Computed values

At the r2SCAN on HSE06 geometries level, a H interstitial defect complexed with O-site N in o-HfO<sub>2</sub> (Pca2<sub>1</sub>) (charge -1, spin 1/2, on the O site with 3 Hf at a mean 2.10 Å, about C1 symmetry, nucleus: Hf with 7 O at 2.07 to 2.39 Å, 3.21 Å from the atom with the most spin) (remark: this charge is never the stable one; the electron may be partly the host's own) shows a net spin within the atom's Voronoi cell of 0.216 electrons.
At the r2SCAN on HSE06 geometries level, Si-site Ca in 4H-SiC (P6<sub>3</sub>mc) (4H polytype, charge -1, spin 1/2, on the quasi-cubic site of Si, about Cs symmetry, nucleus: C with 4 Si at 1.87 to 1.89 Å, 2.91 Å from the atom with the most spin, mean of 2 alike) shows a net spin within the atom's Voronoi cell of 0.011 electrons.